## Ca3 Ga1 O1 in Pm-3m, #221, Hg<sub>Ga</sub> center, on 1 of 7 sublattice sites
HSE06 results
substitution energy E<sub>sub</sub>: -0.24 eV

## Cu4 Ge1 P3 Sr2 in P-4m2, #115, As<sub>P</sub> center (4-fold site), on 1 of 12 sublattice sites
HSE06 results
substitution energy E<sub>sub</sub>: -0.19 eV